First-principles data

- rhombohedral erbium aluminum borate in R32, No. 155: DFT-r2SCAN position of the strongest infrared absorption band 1268 cm^-1, intensity of the strongest IR band 5380 km/mol, total IR intensity 17719 km/mol, largest ω$_{LO}$ among the polar modes 1467 cm^-1